Cu substituting for Al at the coincidence interface of Al-terminated θ-CuAl2(001) with TiN(001), most stable site, one antisite atom per 0.72 nm², matched at 1:4 surface cells, rotated by 0°, TiN strained by 0.3% and 0.3% by r²SCAN (remark: an idealized interface, with no sites tried inside the TiN) => Cu-antisite magnetic moment (Hirshfeld) 0.00 μB